## diamond (Fd-3m) with N on 1.56% of the C sites (2.8×10²¹ cm⁻³), periodic array of neutral dopants, at the undoped r2SCAN lattice, site symmetry 3m, no spin-orbit coupling
r2SCAN results
remark: not checked against measurements
calculated mean energy of the majority-spin N p level in the gap (above the valence band edge): 2.30 eV
calculated bottom of the majority-spin N p level in the gap (above the valence band edge): 2.01 eV
calculated top of the majority-spin N p level in the gap (above the valence band edge): 2.45 eV
in-gap N p-level filling (majority spin): 100 %
share on N of the majority-spin N p level in the gap: 28 %

## 3C-SiC (F-43m) with N on 3.7% of the Si sites (1.8×10²¹ cm⁻³), periodic array of neutral dopants, at the undoped r2SCAN lattice, site symmetry 3m, no spin-orbit coupling
LAK on r2SCAN geometries results
remark: not checked against measurements; the valence band edge is ill-defined
calculated mean energy of the majority-spin N p level in the gap (above the valence band edge): 1.14 eV
calculated bottom of the majority-spin N p level in the gap (above the valence band edge): 0.69 eV
calculated top of the majority-spin N p level in the gap (above the valence band edge): 1.45 eV
in-gap N p-level filling (majority spin): 100 %
share on N of the majority-spin N p level in the gap: 36 %

## 4H-SiC (P63mc) with N on 1.56% of the Si sites (7.6×10²⁰ cm⁻³), periodic array of neutral dopants, site beside 4 C (quasi-cubic), at the undoped r2SCAN lattice, site symmetry m, no spin-orbit coupling
TASK on r2SCAN geometries results
remark: not checked against measurements; another form is close in energy, and other methods may prefer it
calculated mean energy of the majority-spin N p level in the gap (above the valence band edge): 0.94 eV
calculated bottom of the majority-spin N p level in the gap (above the valence band edge): 0.80 eV
calculated top of the majority-spin N p level in the gap (above the valence band edge): 1.00 eV
in-gap N p-level filling (majority spin): 100 %
share on N of the majority-spin N p level in the gap: 34 %

## N-doped 3C-SiC (F-43m) with 6.25% of the Si sites substituted (3.0×10²¹ cm⁻³), without spin-orbit coupling, r2SCAN cell size and shape kept as before doping, periodically spaced neutral dopants, local point group 3m
r2SCAN results
remark: not checked against measurements; the valence band edge is ill-defined
calculated mean energy of the majority-spin N p level in the gap (above the valence band edge): 1.04 eV
calculated bottom of the majority-spin N p level in the gap (above the valence band edge): 0.77 eV
calculated top of the majority-spin N p level in the gap (above the valence band edge): 1.30 eV
in-gap N p-level filling (majority spin): 100 %
share on N of the majority-spin N p level in the gap: 36 %